Simulation summary

formula, space group, functional, result, measured
RbNaMgBr2Cl2, P21/c, DFT (r2SCAN), density 3.13 g/cm^3; E_hull (compound itself excluded from the hull) 33 meV atom⁻¹; cohesive energy E_c 3.25 eV atom⁻¹, -
ordered Hf0.75Zr0.25O2, "P-42m, #111", DFT (r2SCAN), density 9.37 g/cm^3; E_hull (compound itself excluded from the hull) 43 meV atom⁻¹; cohesive energy E_c 7.70 eV atom⁻¹, -
TaReNiB2, "Imm2, #44", DFT-PBEsol, density 14.45 g/cm^3; E_hull (compound itself excluded from the hull) -40 meV atom⁻¹; N(E_F) 0.24 per eV per atom, -
Ba2PtO3, "Immm, #71", DFT (r2SCAN), density 8.12 g/cm^3; E_hull (compound itself excluded from the hull) -14 meV atom⁻¹; cohesive energy E_c 5.23 eV atom⁻¹, -
ordered Hg0.5Cd1.5AsBr, "P2/m, #10", r2SCAN+rVV10, density 6.17 g/cm^3; E_hull (compound itself excluded from the hull) 24 meV atom⁻¹, -
ordered In0.5GaAl0.5BiSb, "R3m, #160", DFT (r2SCAN), density 6.09 g/cm^3; E_hull (compound itself excluded from the hull) 21 meV atom⁻¹; cohesive energy E_c 2.79 eV atom⁻¹; N(E_F) 0.01 per eV per atom, -
ZnAlON, "Pmm2, #25", DFT (r2SCAN), density 4.61 g/cm^3; E_hull (compound itself excluded from the hull) 56 meV atom⁻¹; cohesive energy E_c 4.81 eV atom⁻¹, -
ZrSn2O6, "Cmmm, #65", DFT (r2SCAN), density 6.33 g/cm^3; E_hull (compound itself excluded from the hull) 28 meV atom⁻¹; cohesive energy E_c 5.72 eV atom⁻¹, -
Li4Ag3Se, "Cmcm, #63", DFT (r2SCAN), density 5.29 g/cm^3; E_hull (compound itself excluded from the hull) 47 meV atom⁻¹; cohesive energy E_c 2.76 eV atom⁻¹; N(E_F) 0.17 per eV per atom, -
CuAlGeSiN4, Pc, DFT (r2SCAN), density 4.94 g/cm^3; E_hull (compound itself excluded from the hull) 66 meV atom⁻¹; cohesive energy E_c 5.16 eV atom⁻¹, -
Cs2SmReN4, "P2_1/m, #11", DFT (r2SCAN), density 6.22 g/cm^3; E_hull (compound itself excluded from the hull) -57 meV atom⁻¹, -
Mg5Zn(NO3)(OH)7F4, "P2_1, #4", r2SCAN+rVV10, density 2.77 g/cm^3; E_hull (compound itself excluded from the hull) 42 meV atom⁻¹; cohesive energy E_c 4.33 eV atom⁻¹, -
Mg6Ga2N, "P4/mmm, #123", DFT (r2SCAN), density 3.18 g/cm^3; E_hull (compound itself excluded from the hull) 48 meV atom⁻¹; cohesive energy E_c 2.62 eV atom⁻¹; N(E_F) 0.28 per eV per atom, -
LiCuS2, "Pnnm, #58", DFT (r2SCAN), density 3.38 g/cm^3; E_hull (compound itself excluded from the hull) 65 meV atom⁻¹; cohesive energy E_c 3.49 eV atom⁻¹, -
PtGe2S2, "R-3, #148", r2SCAN+rVV10, density 6.81 g/cm^3; E_hull (compound itself excluded from the hull) 86 meV atom⁻¹; cohesive energy E_c 4.53 eV atom⁻¹; N(E_F) 0.03 per eV per atom, -
wurtsalt ZnZrN2, "P3m1, #156", DFT (r2SCAN), density 6.24 g/cm^3; cohesive energy E_c 5.31 eV atom⁻¹, -
LiHgAsS4, "I-4, #82", r2SCAN+rVV10, density 4.40 g/cm^3; E_hull (compound itself excluded from the hull) 54 meV atom⁻¹; cohesive energy E_c 2.96 eV atom⁻¹, -
LiRhBi, "P6_3/mmc, #194", DFT (r2SCAN), density 9.75 g/cm^3; E_hull (compound itself excluded from the hull) 112 meV atom⁻¹; cohesive energy E_c 3.40 eV atom⁻¹; N(E_F) 0.47 per eV per atom, -
CrF2, "P2_1/c, #14", DFT (r2SCAN), density 3.82 g/cm^3; cohesive energy E_c 4.45 eV atom⁻¹, "density = 3.79 g/cm³ (monoclinic), cohesive energy = 4.75 eV per atom (heats of formation)"
Sr2AgO3, "Immm, #71", DFT (r2SCAN), density 5.85 g/cm^3; E_hull (compound itself excluded from the hull) -10 meV atom⁻¹; cohesive energy E_c 4.61 eV atom⁻¹; N(E_F) 0.10 per eV per atom, -
Y2NiGeO6, "P2_1/c, #14", r2SCAN+U, density 6.15 g/cm^3; E_hull (compound itself excluded from the hull) 0 meV atom⁻¹, -
(NO2)SbF6, "Cmmm, #65", r2SCAN+rVV10, density 3.62 g/cm^3; E_hull (compound itself excluded from the hull) -77 meV atom⁻¹; cohesive energy E_c 3.66 eV atom⁻¹, -
YRu2GeC, "Cmcm, #63", DFT-PBEsol, density 8.18 g/cm^3; E_hull (compound itself excluded from the hull) -1 meV atom⁻¹; N(E_F) 0.49 per eV per atom, -
MnV3Cl8, "P-3m1, #164", r2SCAN+U+rVV10, density 3.11 g/cm^3; E_hull (compound itself excluded from the hull) 0 meV atom⁻¹, -